{"compound": "orthorhombic CsNpCuS3", "space_group": "Cmcm", "system": "Co replacing Cu (Co_Cu), substituted fraction x = 1/6", "method": "PET-OMat-S (machine-learned potential)", "substitution energy [eV]": 0.40}
{"compound": "Ta4MoCr", "space_group": "P4/mmm", "system": "(110) surface, 6.7 Å film", "method": "DFT (r2SCAN)", "calculated band gap [eV]": 0.00}
{"compound": "CoPd3Se6", "space_group": "R-3", "method": "DFT (r2SCAN)", "energy of formation [eV/atom]": -0.30}
{"compound": "Cu3Au-type Pt3In", "system": "Mg replacing In (Mg_In), substituted fraction x = 1/8", "method": "TM", "density of states within about 0.4 eV of the Fermi level [states/eV per atom]": 0.712}
{"compound": "Ti2V2AlN3", "space_group": "P63/mmc", "system": "O substituting for N (next to 6 Ti), 16.7% O", "method": "DFT (PBEsol)", "density of states within about 0.4 eV of the Fermi level [states/eV per atom]": 0.522}
{"compound": "tetragonal Zr2PdH2", "space_group": "I4/mmm", "system": "(100) surface, t_film = 7.9 Å", "method": "DFT (r2SCAN)", "work function [eV]": 3.85}
{"compound": "tetragonal MgPd5Zn2", "space_group": "I4/mmm", "system": "neutral Zn antisite on the Mg site (Zn_Mg), calculated in a cell of 32 atoms", "method": "DFT (r2SCAN)", "density of states within about 0.4 eV of the Fermi level [states/eV per atom]": 0.245}
{"compound": "monoclinic Hf3N4", "space_group": "C2/m", "system": "Lu replacing Hf (Lu_Hf) (site 2 of 2), substituted fraction x = 1/12", "method": "N12", "remark": "doubtful: the moment doesn't fit the electron count, so bands are partly filled on this k-mesh", "calculated widest gap near the Fermi level [eV]": 0.967, "calculated gap between filled and empty levels [eV]": 0.000, "experimental value": "undoped Hf3N4 (cubic Th3P4 type, I-43d): band gap 1.8 eV (nearly direct; spectroscopy combined with theory, soft X-ray spectroscopy)"}
{"compound": "Mg2Sc3Ag", "space_group": "P4/mmm", "system": "Li substituting for Ag, 25% Li", "method": "optB88-vdW", "density of states within about 0.4 eV of the Fermi level [states/eV per atom]": 1.121}
{"compound": "rhombohedral Ba2LaRuO6", "space_group": "R-3", "system": "F replacing O (F_O), substituted fraction x = 1/18", "method": "HISS", "remark": "not the ground state", "calculated gap between filled and empty levels [eV]": 1.069, "net spin moment of the cell [μB]": 8, "largest spin moment on one atom [μB]": 2.019}
{"compound": "rhombohedral MgZn3Ge2O8", "space_group": "R-3m", "method": "GAM", "remark": "doubtful: it includes the strain energy of another functional's geometry", "energy of mixing from Mg2GeO4 and Zn2GeO4 in the Fd-3m structure [meV/atom]": -1.654}
{"compound": "Mg3CdZn2Se6", "space_group": "Cm", "system": "P substituting for Se (site 2 of 6), 1 in 18", "method": "hybrid DFT (HSE06)", "net spin moment of the cell [μB]": 1, "largest spin moment on one atom [μB]": 0.438}
{"compound": "TiTe2", "space_group": "P63mc", "method": "rVV10", "density of states within about 0.4 eV of the Fermi level [states/eV per atom]": 0.551}
{"compound": "cubic RaF2", "space_group": "Fm-3m", "system": "(110) surface, t_film = 4.5 Å", "method": "HSEsol", "electron affinity [eV]": 0.87}
{"compound": "tetragonal SrAg2GaS4", "space_group": "I-42m", "system": "(100) surface, t_film = 6.7 Å", "method": "DFT (PBEsol)", "surface energy [J/m2]": 0.45}
{"compound": "hexagonal CaYPt4In2", "space_group": "P-6m2", "system": "(11-20) surface, t_film = 11.3 Å", "method": "HSE12", "calculated band gap [eV]": 0.00}